Calculated properties

When a Si atom (bonded to 1 H at 1.46 Å and 3 O at 1.60 to 1.62 Å; bonded to the added H; 2.7 Å into the amorphous SiO2 from the interface) at interstitial H (charge -1; 4.1 Å into the amorphous SiO2 from the interface) in a stack of monoclinic HfO2(001) on amorphous SiO2 is calculated with PBEsol ΔSCF on HSE06 geometries (remark: atoms' shifts narrowly missed their lab check; one small model of the interface; the frozen core made Si's shifts 12% too large in test molecules), the core-level Si 2p binding-energy shift (relative to the same atom without the defect) is -0.66 eV, the initial-state part of the Si 2p shift (relative to the same atom without the defect) is -0.75 eV and the final-state (screening) part of the Si 2p shift (relative to the same atom without the defect) is 0.09 eV.
When Ga-doped polar orthorhombic ZrO₂ (Pca2₁) with Ga on 12.5% of cation sites and charge-compensating vacancies on 3.12% of O sites (Zr₂₈Ga₄O₆₂ SQS (one configuration), (111) film, in-plane strain 0% biaxial, single domain, long axis labelled 1, polarization axis labelled 3 with its sense taken from the fluorite parent) is calculated with DFT (PBEsol) (remark: not checked against measurements; the polar phase is strongly distorted), the elastic constant C11 is 283 GPa, the elastic constant C22 is 344 GPa, the elastic constant C33 is 353 GPa, the elastic constant C23 is 124 GPa, the elastic constant C13 is 92 GPa and the elastic constant C12 is 127 GPa.
When an unsupported w-GaN(0001) film (P6_3mc, 7 cation layers) (2×2 cell, 3 OH⁻ on the positive face and 3 H⁺ on the negative face, 1 In substituting Ga per 35 Å² cell, dopants in the outermost cation layer of the negative face) is calculated with PBEsol on r²SCAN+rVV10 geometries (remark: not checked against measurements; sensitive to the arrangement of H), the change on doping in the vacuum-level step (polarization's positive face minus polarization's negative face) is 0.02 eV.
We ran PBEsol ΔSCF on r²SCAN geometries on a tantalum–lanthanum defect pair (TaHf–LaHf) in m-hafnium dioxide (charge 0, atom: O with 1 Ta at 1.93 Å, 1 Hf at 2.11 Å and 1 La at 2.44 Å, 1.9 Å from the defect) (remark: such values missed their lab check) and found that its core-level O 1s binding-energy shift (relative to the same site in the perfect crystal) is 0.07 eV and its core-level O 1s binding-energy shift (relative to the mean over O's sites in the perfect crystal) is -0.16 eV.
We ran PBEsol on HSE06 geometries on a nickel-for-silicon substitution (NiSi) in zinc-blende SiGe (an ordered alloy, charge -1, spin 1/2, about Cs symmetry, nucleus: Ni with 4 Ge at 2.29 to 2.35 Å, part of the defect and with the most spin) (remark: transition-metal guests' couplings missed their lab check; not the lowest state that a search found; not HSE06's ground state; the orbital term is left out, and may be large) and found that its axial ⁶¹Ni hyperfine coupling b (A∥ = a + 2b) is 24.2 MHz.
We ran r2SCAN meta-GGA on an O atom (bonded to 2 In and 2 Zn; 2.95 Å from the defect) at an O vacancy (charge +2; the missing O was bonded to 4 In and 1 Zn; nearest metals Zn at 2.3 Å, In at 2.4 Å, In at 2.4 Å, In at 2.5 Å and In at 2.8 Å) in amorphous In-Zn oxide (In:Zn = 2:1) (remark: such values missed their lab check; a learned potential made the glass; includes a lasting rearrangement of the glass; the sign means little, as η is near 1) and found that its quadrupole coupling C_Q of ¹⁷O is -2.10 MHz and its field-gradient asymmetry η is 0.98.
When a vacancy of C in 3C-SiC [F-43m] (net spin 1 μB at charge +1 and 0 μB at charge 0) is calculated with HSE06 + one-dimensional multiphonon theory (remark: other routes probably dominate; depends on where the coupling is taken; such values missed their lab check badly, and real capture can be far faster), the direct multiphonon capture cross-section at 300 K (electron capture at charge +1) is 2.8e-19 cm², the direct multiphonon capture cross-section at 150 K (electron capture at charge +1) is 5.4e-19 cm², the direct multiphonon capture cross-section at 450 K (electron capture at charge +1) is 1.8e-19 cm², the direct multiphonon capture coefficient at 300 K (electron capture at charge +1) is 5.8e-12 cm³/s and the activation energy of the capture cross-section near 300 K (electron capture at charge +1) is -0.03 eV.
We ran r²SCAN+rVV10 on initially bare α-MoO3(010), after replacing 1.5 O per nm² by S (1.29 nm² cell) (remark: the slab may be too thin) and found that its mean Bader charge before the modification (surface Mo bonded to 1 S of the added atoms) is 2.80 e, its mean Bader charge after the modification (surface Mo bonded to 1 S of the added atoms) is 2.46 e, its mean length of the intact back bonds to O before the modification (surface Mo bonded to 1 S of the added atoms) is 1.952 Å and its mean length of the intact back bonds to O after the modification (surface Mo bonded to 1 S of the added atoms) is 1.951 Å.
When interstitial nitrogen near the interface between amorphous Al₂O₃ and the underlying amorphous InGa₃Zn₂O₈ (0.7 Å into the amorphous InGa3Zn2O8 from interface 2, bonded to 1 In + 2 O at charge +3, bonded to 1 Ga + 1 O + 2 Zn at charge -1) is calculated with HSE06 hybrid DFT (remark: one site in one model), the net spin moment (charge state 0) is 1 μB, the length of the N atom's shortest bond, to O (charge state 0) is 1.335 Å, the intrinsic atomic orbital (IAO) charge of the N atom (charge state 0) is -0.32 e and the largest Hirshfeld spin of one atom, on N (charge state 0) is 0.61 μB.
We ran r2SCAN meta-GGA on an In atom (bonded to 5 O; 3.95 Å from the defect) at an O vacancy holding one H (charge -1; as H on metal; the missing O was bonded to 2 In and 2 Ga; nearest metals In at 1.6 Å, In at 2.0 Å, Ga at 2.2 Å, Ga at 3.0 Å and Ga at 3.3 Å) in In-Ga-O in the amorphous phase (In:Ga at. ratio 2:1) (remark: such values missed their lab check, which had only other elements; a learned potential made the glass; it may ionize in a larger cell; metals trap two of the electrons, and in HSE06 such forms are almost never as stable as charge +1; includes a lasting rearrangement of the glass) and found that its quadrupole coupling C_Q of ¹¹⁵In is -401 MHz and its field-gradient asymmetry η is 0.15.
We ran r²SCAN with HSE06 band edges on a carbon-for-aluminum substitution (CAl) in InAl₃P₄ [P-43m, No. 215] (alloy with ordered site occupancies, growth conditions best suited to forming the defect, μ_C − μ_C(elemental) = 0 eV, μ_Al − μ_Al(elemental) = -1.49 eV) (remark: an unsure finite-size correction; not checked against measurements) and found that its formation energy with Fermi level at valence band top (charge -3) is 11.60 eV.
When a sulfur-for-oxygen substitution (SO) in beta-gallia (charge +1, spin 1/2, on the O site with 3 Ga at a mean 1.91 Å, about C1 symmetry, nucleus: O with 3 Ga at 1.87 to 2.06 Å, 2.54 Å from the atom with the most spin) is calculated with r²SCAN on HSE06 geometries (remark: this charge is never the stable one), the quadrupole coupling eQVzz/h of ¹⁷O is 3.67 MHz and the net spin on the atom (in its Voronoi cell) is 0.260 electrons.